compound	space group	system	theory	remark	result
PtCoSe4	P1, No. 1	-	PET-OMat-S (machine-learned potential)	doubtful: it includes the strain energy of another functional's geometry	energy per atom referenced to the P2/m atomic arrangement 0.614 meV per atom
Ni5PdCo3Fe3	Pmm2, No. 25	-	PBEsol	-	magnetization M 1.39 μB/atom
AlCo2Ti	P4/mmm, No. 123	-	r2SCAN	-	density 6.603 g/cm3; mean NN distance 2.505 angstrom; cell parameter a 2.934 angstrom; length of lattice vector c 5.629 angstrom; average distance from the Co site to its 13 nearest neighbors 2.653 angstrom
SnGa4Sb2Te	Cm, No. 8	-	PET-MAD-S 1.6 (machine-learned potential)	-	atomic volume 29.8 Å^3/atom
FeGeOS	P4/nmm, No. 129	-	r2SCAN+rVV10	-	reflectivity at 589 nm 12.62 %; real part of the complex refractive index at 589 nm 2.065; imaginary refractive index (589 nm) 0.244; real part of the complex refractive index at 193 nm 1.905; imaginary refractive index (193 nm) 1.167
Rh3NiGa2	P-3m1	-	BEEF-vdW	-	density of electronic states g(E) within roughly 0.2 eV on either side of the Fermi level 0.805 states/eV per atom; spin polarisation near the Fermi level -48.11 %; largest local spin magnetic moment μ_spin 0.708 μB
In3Al3P2N3Sb	Pmm2, No. 25	-	r2SCAN	-	longest Sb–neighbour distance in the first coordination sphere 2.712 angstrom
ordered Mg0.8Zn0.2S	R3m, No. 160	-	evGW0@r2SCAN	-	calculated band gap 4.68 eV
AlInZrLu	P4mm, No. 99	-	PBEsol	-	formation enthalpy -0.39 eV atom⁻¹
Zn2AlSbO6	R3, No. 146	with the lattice vectors of ScZn2SbO6	r2SCAN	-	me* 0.24 m₀
D022 Pd3Nb	-	(001) in-plane biaxial strain of -1.2%	r2SCAN	-	density of electronic states g(E) within roughly 0.2 eV on either side of the Fermi level 0.448 states/eV per atom; average band velocity magnitude at EF 4.802 10⁵ m/s; strain energy 4.415 meV per atom; mean in-plane normal stress in the tension-positive convention -3.889 GPa
europium polonide	Fm-3m, No. 225	-	PBEsol+SOC	-	density of electronic states g(E) within roughly 0.2 eV on either side of the Fermi level 1.859 states/eV per atom; largest local spin magnetic moment μ_spin 6.588 μB; largest absolute orbital contribution to an atom's magnetic moment 0.197 μB
In5Ag	I4/mcm, No. 140	-	LDA	doubtful	density of electronic states g(E) within roughly 0.4 eV on either side of the Fermi level 0.391 states/eV per atom
LiYBaSSe2	Cmcm, No. 63	-	SevenNet-l3i5+D3(BJ) (machine-learned potential)	-	formation enthalpy -1.97 eV atom⁻¹
NiFe2B	I-4, No. 82	+1% [001] uniaxial strain	PET-OMat-S (machine-learned potential)	-	atomic volume 9.6 Å^3/atom
Zn2SeTe	R3m	R3m order with 38% unlike pairs	Stillinger-Weber (force field)	-	atomic volume 25.6 Å^3/atom
Sn2CaTe3	P-3m1, No. 164	-	LDA	-	atomic volume 30.8 Å^3/atom
Al2In3N2P3	R3m, No. 160	(0001) in-plane biaxial strain of -3%	PBEsol	-	strain energy 20.25 meV per atom; mean in-plane normal stress in the tension-positive convention -5.870 GPa
Mn2Ga2AlIn	Pmm2	Pmm2 order with 100% unlike pairs	HSE06	-	density of electronic states g(E) within roughly 0.4 eV on either side of the Fermi level 0.321 states/eV per atom; spin polarisation near the Fermi level -4.88 %; largest local spin magnetic moment μ_spin 3.410 μB
Sn4AuNi2	R-3m, No. 166	under an applied pressure of 16 GPa	PBEsol	-	atomic volume 17.3 Å^3/atom
ordered Mg0.5Cd0.25Zn0.25S	P3m1, No. 156	-	LDA	-	reciprocal of the direction-averaged inverse hole effective mass 0.521 m₀
MgAu2Zn6	C2/m	-	r2SCAN	-	calculated band gap 0.00 eV
NiUP2	P4/nmm, No. 129	-	PET-OMat-S (machine-learned potential)	-	polycrystalline shear modulus in the Voigt-Reuss-Hill approximation 74.93 GPa; VRH Young's modulus 189.7 GPa; stiffness matrix element C11 232.9 GPa; stiffness matrix element C12 80.93 GPa; stiffness matrix element C13 96.40 GPa; stiffness matrix element C33 202.7 GPa
Co4FeCr3	I4/mmm, No. 139	-	MEAM (force field)	-	incompressibility 202 GPa
YSb2O4Cl	P4/mmm, No. 123	-	N12	without LO-TO splitting	top zone-centre optical mode 561 1/cm
C6H8N2O2	P21/c	+2.4% biaxial strain in the (001) plane	r2SCAN+D4	-	reciprocal of the direction-averaged inverse hole effective mass 3.036 m₀
ordered Mg0.625Cd0.375	Cmmm, No. 65	with the lattice vectors of Mg5Ag3	r2SCAN	-	mean NN distance 2.864 angstrom; mean first-shell distance at the Cd site 3.044 angstrom
TaSn2ScO6	Fm-3m, No. 225	-	TPSS	-	calculated band gap 1.85 eV
IrCu4Ag2	Imm2, No. 44	-	PET-OMAD-S (machine-learned potential)	-	atomic volume 13.3 Å^3/atom
FePTe4	C2/m	-	LDA	-	calculated band gap 0.00 eV
Mo5Al2C3	R-3m	-	r2SCAN	-	formation enthalpy -0.13 eV atom⁻¹
ordered Mg0.6Hg0.4S0.2Te0.8	R3m, No. 160	+3% [1-100] uniaxial strain	HSE06	-	calculated Eg^dir 1.034 eV; strain energy 3.800 meV per atom; uniaxial stress (tension positive) 1.283 GPa